Calculated properties

(Ca, Ta) co-doped monoclinic HfO<sub>2</sub> (P21/c) with 6.25% Ca and 12.5% Ta on the cation sites, fully relaxed, single Hf<sub>26</sub>Ta<sub>4</sub>Ca<sub>2</sub>O<sub>64</sub> SQS by r2SCAN meta-GGA (remark: not checked against measurements) -> min(a<sub>pc</sub>, b<sub>pc</sub>, c<sub>pc</sub>) 5.117 Å, intermediate pseudocubic lattice constant 5.183 Å, max(a<sub>pc</sub>, b<sub>pc</sub>, c<sub>pc</sub>) 5.289 Å
antipolar orthorhombic (Pbca) ZrO2 with Y on 12.5% of the cation sites and compensating vacancies on 3.12% of the O sites, clamped to the polar phase's (001) plane at +2% biaxial strain, in its own lowest orientation, one quasi-random Zr28Y4O62 cell by DFT (PBEsol) (remark: not checked against measurements) -> min(a<sub>pc</sub>, b<sub>pc</sub>, c<sub>pc</sub>) 4.999 Å, intermediate pseudocubic lattice constant 5.191 Å, max(a<sub>pc</sub>, b<sub>pc</sub>, c<sub>pc</sub>) 5.374 Å
Hf<sub>0.5</sub>Zr<sub>0.5</sub>O<sub>2</sub>:Sc,Cl (Pbcn, Sc cation fraction 6.25%, Cl anion fraction 3.12%), fully relaxed, single Hf<sub>15</sub>Zr<sub>15</sub>Sc<sub>2</sub>O<sub>62</sub>Cl<sub>2</sub> SQS by DFT (PBEsol) (remark: not checked against measurements) -> min(a<sub>pc</sub>, b<sub>pc</sub>, c<sub>pc</sub>) 4.971 Å, intermediate pseudocubic lattice constant 5.220 Å, max(a<sub>pc</sub>, b<sub>pc</sub>, c<sub>pc</sub>) 5.722 Å
(Ba, Nb) co-doped monoclinic ZrO<sub>2</sub> (P21/c) with 6.25% Ba and 12.5% Nb on the cation sites, fully relaxed, single Zr<sub>26</sub>Nb<sub>4</sub>Ba<sub>2</sub>O<sub>64</sub> SQS by DFT-LDA (remark: not checked against measurements) -> min(a<sub>pc</sub>, b<sub>pc</sub>, c<sub>pc</sub>) 5.122 Å, intermediate pseudocubic lattice constant 5.202 Å, max(a<sub>pc</sub>, b<sub>pc</sub>, c<sub>pc</sub>) 5.239 Å
Mg-doped t-ZrO<sub>2</sub> (P42/nmc) with 3.12% cation substitution, 1.56% charge-compensating and 1.56% uncompensated O vacancies per O site, fully relaxed, single Zr<sub>31</sub>MgO<sub>62</sub> SQS by r2SCAN+rVV10 (remark: not checked against measurements) -> min(a<sub>pc</sub>, b<sub>pc</sub>, c<sub>pc</sub>) 5.077 Å, intermediate pseudocubic lattice constant 5.077 Å, max(a<sub>pc</sub>, b<sub>pc</sub>, c<sub>pc</sub>) 5.183 Å
tetragonal (P42/nmc) HfO2 with N on 3.12% of the anion sites and H on 3.12% of the anion sites, stress-free, Hf32O60N2H2 cell by r2SCAN meta-GGA (remark: not checked against measurements; the tetragonal cell has distorted in this method) -> min(a<sub>pc</sub>, b<sub>pc</sub>, c<sub>pc</sub>) 5.069 Å, intermediate pseudocubic lattice constant 5.072 Å, max(a<sub>pc</sub>, b<sub>pc</sub>, c<sub>pc</sub>) 5.197 Å
polar orthorhombic (Pca21) Hf0.5Zr0.5O2 with Ba on 3.12% of the cation sites and compensating vacancies on 1.56% of the O sites, clamped to the polar phase's (111) plane at +3% biaxial strain, in its own lowest orientation, one quasi-random Zr16Hf15BaO63 cell by r2SCAN+rVV10 (remark: not checked against measurements) -> min(a<sub>pc</sub>, b<sub>pc</sub>, c<sub>pc</sub>) 5.110 Å, intermediate pseudocubic lattice constant 5.138 Å, max(a<sub>pc</sub>, b<sub>pc</sub>, c<sub>pc</sub>) 5.342 Å
tetragonal (P42/nmc) Hf<sub>0.5</sub>Zr<sub>0.5</sub>O<sub>2</sub> co-doped with 3.12 at.% Y and 3.12 at.% P (cation basis), fully relaxed, single Hf<sub>15</sub>Zr<sub>15</sub>YPO<sub>64</sub> SQS by r2SCAN meta-GGA (remark: not checked against measurements) -> min(a<sub>pc</sub>, b<sub>pc</sub>, c<sub>pc</sub>) 5.085 Å, intermediate pseudocubic lattice constant 5.086 Å, max(a<sub>pc</sub>, b<sub>pc</sub>, c<sub>pc</sub>) 5.216 Å
antipolar orthorhombic Hf<sub>0.5</sub>Zr<sub>0.5</sub>O<sub>2</sub> (space group Pbca) in which scandium substitutes for 3.12% of the cations and hydrogen for 1.56% of the anions, fully relaxed, single Zr<sub>16</sub>Hf<sub>15</sub>ScO<sub>63</sub>H SQS by DFT (PBEsol) (remark: not checked against measurements) -> min(a<sub>pc</sub>, b<sub>pc</sub>, c<sub>pc</sub>) 5.005 Å, intermediate pseudocubic lattice constant 5.060 Å, max(a<sub>pc</sub>, b<sub>pc</sub>, c<sub>pc</sub>) 5.229 Å
Y/Mo co-doped orthorhombic Pbcn HfO<sub>2</sub> with 6.25% Y and 3.12% Mo on the cation sites, fully relaxed, single Hf<sub>29</sub>Y<sub>2</sub>MoO<sub>64</sub> SQS by r2SCAN+rVV10 (remark: not checked against measurements) -> min(a<sub>pc</sub>, b<sub>pc</sub>, c<sub>pc</sub>) 4.925 Å, intermediate pseudocubic lattice constant 5.210 Å, max(a<sub>pc</sub>, b<sub>pc</sub>, c<sub>pc</sub>) 5.718 Å
Pr-substituted m-phase ZrO<sub>2</sub> (P21/c) with a Pr cation fraction of 12.5% and a compensating O-vacancy fraction of 3.12%, fully relaxed, single Zr<sub>28</sub>Pr<sub>4</sub>O<sub>62</sub> SQS by r2SCAN+rVV10 (remark: not checked against measurements) -> min(a<sub>pc</sub>, b<sub>pc</sub>, c<sub>pc</sub>) 5.200 Å, intermediate pseudocubic lattice constant 5.269 Å, max(a<sub>pc</sub>, b<sub>pc</sub>, c<sub>pc</sub>) 5.345 Å
La/Ta co-doped orthorhombic Pbcn HfO<sub>2</sub> with 6.25% La and 6.25% Ta on the cation sites, -2% biaxial strain relative to the polar phase's (001) plane, lowest-energy orientation for this phase, one Hf<sub>28</sub>La<sub>2</sub>Ta<sub>2</sub>O<sub>64</sub> SQS cell by r2SCAN+rVV10 (remark: not checked against measurements) -> min(a<sub>pc</sub>, b<sub>pc</sub>, c<sub>pc</sub>) 4.957 Å, intermediate pseudocubic lattice constant 5.150 Å, max(a<sub>pc</sub>, b<sub>pc</sub>, c<sub>pc</sub>) 5.671 Å
t-phase Hf<sub>0.25</sub>Zr<sub>0.75</sub>O<sub>2</sub> (space group P42/nmc) with 6.25 cation% Si, fully relaxed, single Zr<sub>23</sub>Hf<sub>7</sub>Si<sub>2</sub>O<sub>64</sub> SQS by r2SCAN meta-GGA (remark: not checked against measurements) -> min(a<sub>pc</sub>, b<sub>pc</sub>, c<sub>pc</sub>) 5.069 Å, intermediate pseudocubic lattice constant 5.070 Å, max(a<sub>pc</sub>, b<sub>pc</sub>, c<sub>pc</sub>) 5.244 Å
antipolar orthorhombic (Pbca) HfO<sub>2</sub> doped with 6.25 cat.% Ba, charge-compensated by oxygen vacancies on 3.12% of the O sites, +2% biaxial strain relative to the polar phase's (001) plane, lowest-energy orientation for this phase, one Hf<sub>30</sub>Ba<sub>2</sub>O<sub>62</sub> SQS cell by DFT-LDA (remark: not checked against measurements) -> min(a<sub>pc</sub>, b<sub>pc</sub>, c<sub>pc</sub>) 4.888 Å, intermediate pseudocubic lattice constant 5.072 Å, max(a<sub>pc</sub>, b<sub>pc</sub>, c<sub>pc</sub>) 5.330 Å
tetragonal (P42/nmc) HfO2 with Y on 12.5% of the cation sites and compensating vacancies on 3.12% of the O sites, with the dopants filling adjacent cation planes in turn, normal to the polar phase's b axis, stress-free, Hf28Y4O62 cell by DFT (PBEsol) (remark: the tetragonal cell is distorted, and is tetragonal only on average) -> min(a<sub>pc</sub>, b<sub>pc</sub>, c<sub>pc</sub>) 5.101 Å, intermediate pseudocubic lattice constant 5.108 Å, max(a<sub>pc</sub>, b<sub>pc</sub>, c<sub>pc</sub>) 5.130 Å
monoclinic (P21/c) Hf0.5Zr0.5O2 with La on 6.25% of the cation sites and W on 3.12% of the cation sites, stress-free, one quasi-random Zr15Hf14La2WO64 cell by DFT-LDA (remark: not checked against measurements) -> min(a<sub>pc</sub>, b<sub>pc</sub>, c<sub>pc</sub>) 5.104 Å, intermediate pseudocubic lattice constant 5.193 Å, max(a<sub>pc</sub>, b<sub>pc</sub>, c<sub>pc</sub>) 5.247 Å
antipolar Pbca phase of ZrO<sub>2</sub> with uncompensated oxygen vacancies at 1.56% of the oxygen sites, epitaxially matched to polar-phase (111) at 0% in-plane biaxial strain, oriented to minimize its own energy, Zr<sub>32</sub>O<sub>63</sub> cell by r2SCAN+rVV10 (remark: not checked against measurements) -> min(a<sub>pc</sub>, b<sub>pc</sub>, c<sub>pc</sub>) 5.043 Å, intermediate pseudocubic lattice constant 5.074 Å, max(a<sub>pc</sub>, b<sub>pc</sub>, c<sub>pc</sub>) 5.265 Å
t-HfO<sub>2</sub>:Li (P42/nmc) with 6.25% Li on the cation sublattice and 4.69% charge-compensating V_O on the O sublattice, fully relaxed, single Hf<sub>30</sub>Li<sub>2</sub>O<sub>61</sub> SQS by r2SCAN+rVV10 (remark: not checked against measurements; the tetragonal cell is distorted, and is tetragonal only on average) -> min(a<sub>pc</sub>, b<sub>pc</sub>, c<sub>pc</sub>) 5.074 Å, intermediate pseudocubic lattice constant 5.087 Å, max(a<sub>pc</sub>, b<sub>pc</sub>, c<sub>pc</sub>) 5.097 Å
monoclinic (P21/c) HfO2 with Ba on 3.12% of the cation sites and Mo on 3.12% of the cation sites, stress-free, one quasi-random Hf30BaMoO64 cell by DFT-LDA (remark: not checked against measurements) -> min(a<sub>pc</sub>, b<sub>pc</sub>, c<sub>pc</sub>) 5.066 Å, intermediate pseudocubic lattice constant 5.164 Å, max(a<sub>pc</sub>, b<sub>pc</sub>, c<sub>pc</sub>) 5.201 Å
HfO<sub>2</sub> in the antipolar Pbca structure, dual-substituted on the cation sublattice with 3.12% Si and 3.12% Ti, fully relaxed, single Hf<sub>30</sub>SiTiO<sub>64</sub> SQS by r2SCAN+rVV10 (remark: not checked against measurements) -> min(a<sub>pc</sub>, b<sub>pc</sub>, c<sub>pc</sub>) 4.972 Å, intermediate pseudocubic lattice constant 5.038 Å, max(a<sub>pc</sub>, b<sub>pc</sub>, c<sub>pc</sub>) 5.193 Å
Sr-doped t-HfO<sub>2</sub> (P42/nmc) with 3.12% cation substitution, 1.56% charge-compensating and 3.12% uncompensated O vacancies per O site, fully relaxed, single Hf<sub>31</sub>SrO<sub>61</sub> SQS by r2SCAN meta-GGA (remark: not checked against measurements; the tetragonal cell is distorted, and is tetragonal only on average) -> min(a<sub>pc</sub>, b<sub>pc</sub>, c<sub>pc</sub>) 5.084 Å, intermediate pseudocubic lattice constant 5.094 Å, max(a<sub>pc</sub>, b<sub>pc</sub>, c<sub>pc</sub>) 5.159 Å
tetragonal (P42/nmc) HfO<sub>2</sub> co-doped with 3.12 at.% Sr and 3.12 at.% W (cation basis), fully relaxed, single Hf<sub>30</sub>SrWO<sub>64</sub> SQS by DFT-LDA (remark: not checked against measurements; the tetragonal cell is distorted, and is tetragonal only on average) -> min(a<sub>pc</sub>, b<sub>pc</sub>, c<sub>pc</sub>) 5.039 Å, intermediate pseudocubic lattice constant 5.048 Å, max(a<sub>pc</sub>, b<sub>pc</sub>, c<sub>pc</sub>) 5.093 Å
polar orthorhombic Hf<sub>0.5</sub>Zr<sub>0.5</sub>O<sub>2</sub> (space group 29) with cation-site Sr at 6.25% and compensating O vacancies on 3.12% of the O sublattice, +2% biaxial strain relative to the polar phase's (001) plane, lowest-energy orientation for this phase, one Hf<sub>15</sub>Zr<sub>15</sub>Sr<sub>2</sub>O<sub>62</sub> SQS cell by r2SCAN meta-GGA (remark: not checked against measurements) -> min(a<sub>pc</sub>, b<sub>pc</sub>, c<sub>pc</sub>) 5.013 Å, intermediate pseudocubic lattice constant 5.159 Å, max(a<sub>pc</sub>, b<sub>pc</sub>, c<sub>pc</sub>) 5.396 Å
polar orthorhombic Hf<sub>0.5</sub>Zr<sub>0.5</sub>O<sub>2</sub> (space group 29) with cation-site Zn at 3.12% and compensating O vacancies on 1.56% of the O sublattice, -2% biaxial strain relative to the polar phase's (111) plane, lowest-energy orientation for this phase, one Zr<sub>16</sub>Hf<sub>15</sub>ZnO<sub>63</sub> SQS cell by DFT (PBEsol) (remark: not checked against measurements) -> min(a<sub>pc</sub>, b<sub>pc</sub>, c<sub>pc</sub>) 5.005 Å, intermediate pseudocubic lattice constant 5.037 Å, max(a<sub>pc</sub>, b<sub>pc</sub>, c<sub>pc</sub>) 5.194 Å